Simulation summary

r2SCAN+rVV10 gives tricarbonyl(trimethylenemethane)ruthenium adsorbed on a full inhibitor layer of butyl(dimethylamino)dimethylsilane (bound by SiMe2(nBu)(NMe2) + H* → SiC6H15* + C2H7N; 0.7 per nm²) on methylated amorphous SiO2 (a model of SiOCH), with 2.8 Si-CH3 and 1.4 OH per nm² (1.45 nm² cell) (remark: one patch of a glass that a learned potential made; the slab may have a lower form) a shortest distance from the molecule's O to the surface's Si of 3.32 Å, a height of the precursor's Ru above the undisturbed layer's top heavy atom of -0.4 Å and a net Bader charge of the adsorbed molecule of -0.02 e. r2SCAN+rVV10 predicts that RuO4 adsorbed on a full inhibitor layer of hexafluoroacetylacetone (enol) (bound by Hhfac + NH2* → C5HO2F6* + NH3; 1.7 per nm²), less one molecule per cell, on amorphous Si3N4 with 4.3 NH2 and 4.3 NH per 100 Å² of surface (1.16 nm² supercell) (remark: one patch of a glass that a learned potential made; the slab has a lower form) has a shortest distance from the molecule's O to the surface's Si of 2.78 Å, a height of the precursor's Ru above the undisturbed layer's top heavy atom of -1.9 Å and a net Bader charge of the adsorbed molecule of -0.29 e.